DFT results

Within DD-r2SCAN, a fluorine–vacancy defect pair (F_{C}–V_{Si}) in 4H-SiC (P63mc) (lowest formation energy configuration for each q) (remark: not checked against measurements) is found to have a lowest eigenvalue of the elastic dipole tensor in charge state +1, with the Fermi level at the VBM (positive for lattice expansion) of 1.7 eV, a middle eigenvalue of the elastic dipole tensor, charge state +1, EF at the valence band maximum (positive for lattice expansion) of 3.1 eV and a highest principal component of the elastic dipole tensor, P_max (charge state +1, Fermi level at the valence band maximum, positive for expansion of the host) of 8.2 eV.
Within LAK on r2SCAN geometries, an In atom (bonded to 5 O; 3.19 Å from the defect) at interstitial H (charge +1; as a hydroxyl; nearest metals In at 2.7 Å, In at 2.8 Å, In at 2.8 Å, Ga at 3.0 Å and In at 3.2 Å) in In-Ga-O in the amorphous phase (In:Ga at. ratio 3:1) (remark: such values missed their lab check, which had only other elements; a learned potential made the glass; includes a lasting rearrangement of the glass) is found to have a ¹¹⁵In nuclear quadrupole coupling constant (C_Q) of 151 MHz.
gaseous P(tBu)⁺ (doublet, rearranged, cation of: (tert-butyl)phosphorus) was studied in ωB97X-D3(BJ), where its Hirshfeld charge on P equals 0.38 e and its Hirshfeld spin on P equals 0.50.
Within r2SCAN, a Ga atom (bonded to 4 O; 2.44 Å from the defect) at interstitial H (charge -1; as a hydroxyl; nearest metals Ga at 2.4 Å, Zn at 2.4 Å, Ga at 2.6 Å, In at 2.8 Å and Zn at 2.9 Å) in amorphous indium gallium zinc oxide with an atomic ratio of In:Ga:Zn = 2:2:1 (remark: not checked against measurements; a learned potential made the glass; it may ionize in a larger cell; metals trap two of the electrons, and in HSE06 such forms are almost never as stable as charge +1; without the cell's charged background, about 0.2 eV higher per unit of positive charge; with the core hole its sign may differ) is found to have an initial-state gallium 1s core-electron binding energy minus its mean value in the film without defects of -0.17 eV and an initial-state contribution to the Ga 1s binding energy shift, referenced to the same atom with no defect present of 0.06 eV.
Within LAK + Landauer transport, the (012) twin boundary in MnP-type NiSi (remark: the same calculation in r2SCAN missed its lab check on pure metals' clean boundaries) is found to have a specific resistance (resistance × area) of 1.66 fΩ m², an average probability of electron reflection of 46.9 % and a ballistic Landauer conductance per unit area of 0.2829 ×10¹⁵ S/m².
A surface In atom (bonded to 4 O, and to Cl of the adsorbate; 1.3 Å below the adsorbate-free surface's top heavy atom) beside reacted HCl (split into Cl (on In) and H (on O)) on amorphous InGaZnO4 with 6.9 OH per nm² (coverage 0.86 per nm²) was studied in r2SCAN on r2SCAN+rVV10 geometries (remark: one small patch, and a learned potential made the glass; the surface is metastable, as it has a lower form; other products may be lower), where its atoms-in-molecules (AIM) charge on In in the ground state equals 1.89 e and its In Bader charge (core-hole state, incl. hole charge) equals 2.30 e.
Within rev-vdW-DF2//r2SCAN+rVV10, HCOOH adsorbate on a clean MgO(100) substrate (coverage 0.71 per nm², reacted: split into CHO2 (on Mg) and H (on O), 1 O-H bond opened) (remark: other products may be lower) is found to have a reactive chemisorption energy, gas-phase reference (negative = exothermic) of -1.37 eV.
a melt-quenched TaN film of about 10 Å thickness between two fcc Cu(111) crystals (lowest-E of 3 small samples, bottom → top, close-packed rows ∥, leads aligned) was studied in PBEsol (remark: the same calculation in r2SCAN missed its lab check; a learned potential made the glass), where its lowest unrelaxed work of separation among the cuts equals 2.88 J m⁻², its relaxed work of separation at the weakest rigid cut equals 2.34 J m⁻², its rigid W_sep at the lower Cu/TaN interface equals 3.92 J m⁻² and its unrelaxed Wad, TaN/upper Cu equals 2.88 J m⁻².
*CHCHCCCH2CHC + *O → *CCHCH2CCCHC + *OH on Ir(111) was studied in harmonic transition-state theory on RPBE//rev-vdW-DF2 (remark: a much lower path may exist), where its lg(kf/s⁻¹) at 200 °C, site-normalised, unit coverages equals -3.7, its lg(kf/s⁻¹) at 300 °C, site-normalised, unit coverages equals -0.7, its lg(kf/s⁻¹) at 400 °C, site-normalised, unit coverages equals 1.4 and its common logarithm of the rate constant of the back reaction in s⁻¹ per site, at 300 °C and unit coverages equals 3.4.
CF2 on bare hex-La2O3(0001) (molecular adsorption, coverage 0.83 nm⁻²) was studied in r2SCAN+rVV10 (remark: at best metastable, as a reacted form is lower in r2SCAN+rVV10), where its slab deformation energy equals 0.49 eV, its adsorbate preparation energy equals 0.81 eV, its E_int between the deformed adsorbate and surface equals -3.29 eV, its non-local dispersion part of the adsorption energy equals -0.20 eV, its zero-point vibrational energy difference upon adsorption equals 0.06 eV and its largest harmonic wavenumber of the adsorbed species equals 1057 cm^-1.
Sn(NMe2)4 adsorbed on fluorinated monoclinic HfO2(-111), with 18.3 F per nm² (molecular adsorption, coverage 0.76 nm⁻²) was studied in r2SCAN+rVV10 (remark: the surface is metastable, as it has a lower form; a bond of the surface opens), where its shortest interfacial N-Hf bond, adsorbate N to substrate Hf equals 2.26 Å, its largest change in tin-nitrogen bond length on adsorption equals 0.106 Å, its largest change in carbon-nitrogen bond length on adsorption equals 0.040 Å and its largest change in carbon-hydrogen bond length on adsorption equals -0.016 Å.
The reaction Ge2H6(g) + H* → GeH3* + GeH4(g) (exchange with a surface group; the molecule's Ge atom gives one of its own H atoms to the leaving group, and takes the surface's) at a surface Ge atom next to Ge on hydrogen-passivated silicon (001) surface with 2×1 periodicity (surface cell area 2.36 nm²) was studied in RPBE//r2SCAN+rVV10 (remark: not checked against measurements), where its pre-reaction adsorption energy, negative when bound equals 0.39 eV, its energy of the separated products relative to the separated reactants equals -0.09 eV, its energy change from separated reactants to products still adsorbed on the surface equals 0.10 eV and its ΔE_des of the gaseous product equals -0.19 eV.